Calculated properties

Crystal; Space group; Case; Theory; Result
TaMo3C2N2; P-6m2; (11-20) surface, 5.8 Å film; r²SCAN+SOC; work function 4.0 eV
Pt2STe3; C2/m; sheet, 2 layers; HSE06+D3(BJ); electron affinity 4.5 eV